With DFT-r2SCAN, we obtain for a defect pair of Ga-site Zn and an As antisite on the Ga site (Zn_Ga–As_Ga) in GaAs (charge -1, atom: As with 3 Ga at 2.42 to 2.43 Å and 1 Zn at 2.43 Å, 2.4 Å from the defect) a ground-state partial charge on arsenic from Bader analysis of -0.67 e and a Bader charge difference Δq of As (defective minus pristine crystal) of 0.00 e.
With DFT-r2SCAN, we obtain for cleavage through a sheet of As on Si sites in the (111) plane of CoSi2 [Fm-3m] (fluorite-type structure, 2.05 As per nm² or 1 per 4 primitive cells of the plane, neutral cell, cut between atomic planes 1.53 Å apart, with Si outermost on both sides, with As in the crystal before cleaving) a QTAIM atomic charge q(As) of -0.20 e, a minimum As-Co distance of 2.302 Å and an out-of-plane expansion at the sheet of 0.00 Å.